DFT results

zinc-blende CdSe, NM calculation by r2SCAN+rVV10 -> formation energy -0.73 eV per atom [measured: CdSe (α, P63mc): formation enthalpy -143.8 kJ/mol (298.15 K, second law evaluation, transpiration vapour pressure)]
Li2SrGeO4 (Ama2) by HSE -> formation energy -2.29 eV per atom